Nb5Pt4Cu (P4/mmm), (110) surface, 3.9 Å film by hybrid DFT (HSE06) → work function 4.16 eV
PuI$_3$ (Cmcm), two-dimensional crystal, thickness of 2 layers by rVV10 (remark: doubtful) → work function 5.48 eV
YI$_3$, neutral vacancy on the Y sublattice in a sheet, supercell of 32 atoms by DFT-LDA (remark: doubtful) → work function 6.07 eV
ordered PdIn$_{0.5}$Al$_{0.5}$(110) slab (P4/mmm), t$_{film}$ = 8.6 Å by MVS → work function 4.61 eV
Zr$_2$VTe$_6$ (C2/m), two-dimensional crystal, 1-layer-thick film by DFT-LDA → work function 5.28 eV
ScZrNi$_2$(110) slab (Fm-3m), t$_{film}$ = 8.9 Å by optB86b-vdW → work function 3.69 eV
TaW$_2$MoN$_4$(11-20) slab (P-6m2), t$_{film}$ = 4.3 Å by AM05 → work function 3.71 eV
RhPt2Ni2Al5 (P4/mmm), (110) surface, 6.2 Å film by hybrid DFT (HSE06) (remark: doubtful: the k-mesh, or the interpolation on it, may be too coarse) → work function 4.91 eV
W2B3 (Imm2), (010) surface, 12.3 Å film by r²SCAN+SOC → work function 5.00 eV
CaMg$_4$Pd$_2$(001) slab (P4$_2$/mnm), t$_{film}$ = 4.4 Å by DFT (PBEsol) → work function 3.40 eV
La$_3$Ni$_2$Ge$_2$(010) slab (Immm), t$_{film}$ = 8.6 Å by DFT (PBEsol) → work function 2.75 eV
Zr4FeGa (P4/mcc), (110) surface, 13.7 Å film by DFT (r2SCAN) → work function 3.13 eV
Ti$_5$Ru$_6$As(001) slab (Immm), t$_{film}$ = 6.4 Å by BEEF-vdW → work function 4.77 eV
Sr2Ni3, (110) film, about 9 Å thick by hybrid DFT (HSE06) → work function 2.77 eV
SbP$_5$(001) slab (P2$_1$/m), t$_{film}$ = 16.3 Å by DFT (r2SCAN) → work function 4.84 eV
TaW (P-1), (100) surface, 10.5 Å film by DFT (r2SCAN) → work function 3.93 eV
VW2GeSi5 (Fmm2), (100) surface, 6.8 Å film by DFT (r2SCAN) (remark: doubtful) → work function 4.16 eV
Ru$_3$Ni(11-20) slab (P-6m2), t$_{film}$ = 6.7 Å by optB86b-vdW → work function 4.70 eV
Zr2SbP (P63/mmc), (11-20) surface, 7.6 Å film by hybrid DFT (HSE06) → work function 4.03 eV
Ca$_3$Mg$_2$Al$_7$(100) slab (C2/m), t$_{film}$ = 13.8 Å by hybrid DFT (HSE06) → work function 3.39 eV
RuO2 (P42/mnm), (100) surface, 11.2 Å film by DFT (PBEsol) → work function 5.69 eV; vs experiment: RuO2 (tetragonal, P42/mnm): work function 5.2 eV
Ag$_3$CuAl$_3$(110) slab (I4mm), t$_{film}$ = 10.5 Å by HISS (remark: doubtful: the k-mesh, or the interpolation on it, may be too coarse) → work function 4.49 eV
BaAgSi (P63/mmc), (11-20) surface, 8.7 Å film by hybrid DFT (HSE06) → work function 3.14 eV
MgScZnIn(110) slab (F-43m), t$_{film}$ = 21.6 Å by r²SCAN+SOC → work function 4.18 eV
Sc$_2$RuSn, (110)-cut slab, ca. 9 Å thick, in the ordered crystal's own setting, outermost Ru sites occupied by Rh by DFT (PBEsol) → work function 3.93 eV
ordered Hf$_{2.5}$Zr$_{0.5}$Co$_2$(110) slab (P4/mmm), t$_{film}$ = 4.4 Å by DFT (PBEsol) → work function 3.79 eV
Ti6Ru5Ir (Immm), (001) surface, 6.5 Å film by r²SCAN+SOC → work function 4.60 eV
Sc$_3$Zn$_7$Ga$_2$(100) slab (C2/m), t$_{film}$ = 12.7 Å by DFT-LDA → work function 3.54 eV
Cu3Au-type Pt$_3$Sn(111) slab, t$_{film}$ = 6.9 Å by DFT (r2SCAN) → work function 5.10 eV
CoGa$_2$(001) slab (Cmcm), t$_{film}$ = 17.2 Å by r²SCAN+rVV10 → work function 4.36 eV
La$_3$ZnIn$_2$(10-10) slab (P-3m1), t$_{film}$ = 4.7 Å by r²SCAN+D3(BJ)+SOC → work function 2.91 eV
TiV$_2$Si$_6$(001) slab (C222), t$_{film}$ = 12.8 Å by DFT (PBEsol) → work function 4.30 eV